Crystal, Space group, Case, Functional, Remark, γ_surf [J/m^2]
cubic AgSnSb (110), No. 216, 11.9 Å thick film, LDA, doubtful: it includes the strain energy of another functional's geometry, 0.62
tetragonal Mg2La2Sb2N (100), No. 139, 9.1 Å thick film, r2SCAN+SOC, doubtful: it includes the strain energy of another functional's geometry, 0.95
orthorhombic Hf5Ru6Sn (001), No. 71, 20.4 Å thick film, PET-MAD-S 1.6 (machine-learned potential), -, 2.82
tetragonal MgSc4Al5 (110), No. 123, 4.5 Å thick film, GGA-PBEsol, -, 1.20
CdSbO2Cl, P21/m, "(110) surface, 9.9 Å film", LDA, doubtful: it includes the strain energy of another functional's geometry, 0.56
hexagonal Sc6MnAs2 (10-10), No. 189, 6.2 Å thick film, HISS, doubtful: it includes the strain energy of another functional's geometry, 1.06
orthorhombic TaNiP (010), No. 62, 3.6 Å thick film, r²SCAN, -, 2.18
W3Mo2Ni, Amm2, "(010) surface, 8.1 Å film", PET-OMat-S (machine-learned potential), -, 3.09
tetragonal CuSn4 (101), No. 125, 8.6 Å thick film, LDA, -, 0.67
trigonal Y3ZnGa2 (10-10), No. 164, 4.3 Å thick film, GGA-PBEsol, -, 1.27
Ti5RhPd4, P4/mmm, "(110) surface, 8.0 Å film", GGA-PBEsol, -, 2.13
rhombohedral BaAg2Al (11-20), No. 166, 11.4 Å thick film, r2SCAN+D3(BJ), -, 0.96
tetragonal UCuSb2 (101), No. 129, 7.8 Å thick film, r²SCAN, -, 0.71
Cu2HgSiSe2Te2, Fmm2, "(110) surface, 8.9 Å film", GGA-PBEsol, -, 0.49
cubic Ta2MoFe (110), No. 225, 4.4 Å thick film, PET-OMat-S (machine-learned potential), -, 2.45
rhombohedral In2Al3P3Sb2 (11-20), No. 160, 8.3 Å thick film, LDA (VWN), doubtful: it includes the strain energy of another functional's geometry, 0.61
BiGaO3, R-3, "(11-20) surface, 5.2 Å film", HISS, doubtful: it includes the strain energy of another functional's geometry, 0.39
tetragonal EuGa2Al2 (100), No. 139, 8.4 Å thick film, HSE06, doubtful: it includes the strain energy of another functional's geometry, 0.89
hexagonal Hf4BiAsP2 (11-20), No. 187, 7.5 Å thick film, HISS, doubtful: it includes the strain energy of another functional's geometry, 1.69
rhombohedral Ti2InN (11-20), No. 160, 9.1 Å thick film, HISS, doubtful: it includes the strain energy of another functional's geometry, 1.83
LiMgPtSb, F-43m, "(110) surface, 6.9 Å film", r2SCAN+rVV10, doubtful: it includes the strain energy of another functional's geometry, 0.68
hexagonal V2FePt6 (10-10), No. 189, 6.4 Å thick film, GGA-PBEsol, not the ground state, 2.42
KSbF6, Fm-3m, "(001) surface, 9.0 Å film", PBEsol+D3(BJ), -, 0.15
Ba3Zn4Ge2, C2/m, "(110) surface, 8.2 Å film", r2SCAN+SOC, doubtful: it includes the strain energy of another functional's geometry, 0.79